DFT results

Q: What does vdW-DF-cx give for a freestanding sheet of ordered Hf0.5Ti0.5NCl (P21/m, No. 11) (layer number N = 1)?
A: The conduction band minimum below the vacuum level is 5.3 eV.

Task: estimate the DFT (PBE) result for Zn2SnGeO6 (R3).
Answer: calculated maximum gap around the Fermi energy 2.047 eV and calculated occupied-unoccupied gap 2.047 eV

Task: estimate the HSE06+D3(BJ) result for a neutral vacancy on the tellurium sublattice (VTe) (site 1 of 3) in a sheet of ordered Bi2Se0.5Te2.5 (supercell of 20 atoms).
Answer: calculated maximum gap around the Fermi energy 0.770 eV and calculated occupied-unoccupied gap 0.770 eV

Q: What does DFT (LDA) give for Sn2GePb(11-20) surface (P3m1, No. 156) (slab thickness = 6.7 Å)?
A: The work function Φ is 4.7 eV.